[r2SCAN meta-GGA] GeSi5N8 in Pm, neutral Si-on-N antisite (site 8 of 8), 28-atom cell: computed maximum gap around the Fermi energy = 1.415 eV, computed energy of the lowest unoccupied state relative to the highest occupied state = 0.949 eV
[r2SCAN meta-GGA] SnSi2Ge3 in #156, neutral Si-on-Ge antisite defect (Si_{Ge}) (site 4 of 6), 48-atom cell: avg. 1NN radial relaxation around the defect (+ outward, − inward) = -0.033 Å, largest host-atom relaxation distance = 0.046 Å